formula & symmetry & theory & remark & enthalpy of mixing ΔH$_{mix}$ from the Pm$\bar{3}$m end members Pd$_{3}$CuO and Co$_{3}$CuO [meV atom⁻¹] \\
\hline
Co2PdCuO & P4/mmm & r²SCAN-L & doubtful: it includes the strain energy of another functional's geometry & 17.80 \\
tetragonal CoPd$_{2}$CuO & No. 123 & PBEsol+SOC & doubtful: the cell and its end members may not have kept one structure & -18.70 \\